First-principles data

With PET-OMat-S (machine-learned potential), we obtain for VRu3 (Pm-3m) (remark: without LO-TO splitting) a highest zone-center phonon of 177 cm-1.
With HISS, we obtain for LaZnAl (Pnma) a theoretical band gap of 0.00 eV.
With r²SCAN, we obtain for a Hf2FeCu(110) slab (No. 123) (6.6 Å film) (remark: doubtful) a density of states within about 0.2 eV of the Fermi level of 0.758 states/eV per atom.
Calculations on PdCu2 (No. 139) with r²SCAN yield a volume of 12.6 Å³/atom.
With HSE06+D3(BJ), we obtain for Zr3VSe8 (No. 166) (remark: doubtful: it includes the strain energy of another functional's geometry) a formation energy of -1.28 eV/atom.
Calculations on TaRhNiZn (I-4m2) with PET-OMat-S (machine-learned potential) yield a volume of 14.0 Å³/atom.
With r²SCAN, we obtain for a Ni atom occupying a Fe lattice site (NiFe) in Sc2FeCo3 (No. 166) (1 in 4) a lattice constant a of 4.940 Å, a lattice constant c of 11.79 Å, a mean distance from the doped site to its 6 nearest neighbours of 2.441 Å and a change in volume per atom of -0.363 %.
Calculations on a GdAl2Si2(11-20) slab (No. 164) (4.2 Å film) with PBEsol yield a work function of 3.96 eV.
With PBEsol, we obtain for a slab cut parallel to the (100) plane of FePt2Ni8 (about 12 Å thick (on the ordered crystal's own axes), with Mn for the outermost Pt) a density of states within about 0.2 eV of the Fermi level of 1.119 states/eV per atom, a spin polarisation near the Fermi level of -59.48 % and a largest spin moment on one atom of 3.793 μB.
Calculations on NbPtSi (Pnma) with PET-OMat-S (machine-learned potential) yield a formation energy of -0.83 eV/atom.
With r²SCAN, we obtain for Ti2W3 (No. 166) a formation energy of -0.05 eV/atom.
Calculations on Ag3Sn (No. 194) with HSE06 yield a density of states within about 0.4 eV of the Fermi level of 0.226 states/eV per atom.